First-principles data

| Compound | Symmetry | System | Functional | Remark | Surface formation energy [J/m^2] |
|---|---|---|---|---|---|
| Ag2B2SSe3 | C2 | (100) slab, film 4.5 angstroms in thickness | PBEsol | - | 0.72 |
| Mg3PtAu2 | P4/mmm | (110) surface, 6.7 Å film | PBEsol | - | 1.08 |
| IrAsTe | Pca2_1 | (010) slab, film 6.2 angstroms in thickness | rev-vdW-DF2 | doubtful: it includes the strain energy of another functional's geometry | 1.02 |
| Mg3Y3CuSi2 | P-62m | (10-10) slab, film 12.4 angstroms in thickness | PBEsol | - | 1.42 |
| Cs2CdGeTe4 | I-42m | (100) slab, film 9.0 angstroms in thickness | HISS+SOC | doubtful: it includes the strain energy of another functional's geometry | 0.16 |
| MgZn2-type KNa2 | - | (10-10) slab, film 19.0 angstroms in thickness | r2SCAN | - | 0.17 |
| ThNiPb | F-43m | (110) slab, film 7.0 angstroms in thickness | r2SCAN | - | 1.37 |
| Pd2NiF8 | C2/m | (100) slab, film 13.4 angstroms in thickness | WC | not the ground state; doubtful: it includes the strain energy of another functional's geometry | 0.83 |
| CoGa2Al6 | P-62m | (10-10) slab, film 11.8 angstroms in thickness | HSE06 | doubtful: it includes the strain energy of another functional's geometry | 0.99 |
| Ti2NiAl | I4/mmm | (100) surface, 8.2 Å film | HSE06 | doubtful: it includes the strain energy of another functional's geometry | 1.90 |
| Pb2SnS3 | Imm2 | (010) slab, film 8.8 angstroms in thickness | SCAN | doubtful: it includes the strain energy of another functional's geometry | 0.30 |
| YFeGe | I4/mmm | (100) surface, 4.0 Å film | HSE06 | doubtful: it includes the strain energy of another functional's geometry | 1.37 |